First-principles data

## Al3BP3As [Pmm2], ε_biax = -1% in the (001) plane
DFT-HSE06 results
theoretical band gap: 1.26 eV

## YNaSTe [R3m], fixed YInSTe cell
M06 results
theoretical band gap: 2.91 eV

## RhAsSe [P2_13]
DFT-HSE06 results
theoretical band gap: 1.50 eV

## RhTaO4 [Cmmm]
PBEsol+DMFT results
maximum PM-phase persistent d-shell moment: 0.000 μ_B
max. d-shell μ_inst: 1.005 μ_B

## Cs2Al2As2S [C2/m]
B3LYP results
theoretical minimum direct band gap: 2.792 eV

## NbAu2 [P6/mmm]
MS-PBEl results
average DOS within approximately ±0.2 eV of the Fermi level: 0.301 states/eV per atom
mean Fermi speed: 6.653 10⁵ m/s

## lithium superoxide [Immm]
DFT-PBEsol results
average DOS within approximately ±0.2 eV of the Fermi level: 0.378 states/eV per atom
direction-averaged ω_p: 3.846 eV
bulk resistivity × MFP, directional mean: 12.70 10⁻¹⁶ Ω m²

## K3MgZnBiO6 [C2]
DFT-r2SCAN results
lowest optical-branch frequency at the BZ center (negative for an imaginary mode): 106.1 1/cm

## LaAgZnAl2 [Imm2]
DFT-PBEsol results
remark: without LO-TO splitting
highest optical phonon frequency at Γ: 321 1/cm

## TaMo3 [Fm-3m]
DFT-r2SCAN results
formation energy per atom: -0.12 eV atom⁻¹

## KMg4Bi3 [P4/mmm]
DFT-r2SCAN results
hole effective mass (harmonic mean over directions): 0.383 m_e

## TiNb4AlC2 [P-6m2]
MACE-MPA-0 (machine-learned potential) results
formation energy per atom: -0.45 eV atom⁻¹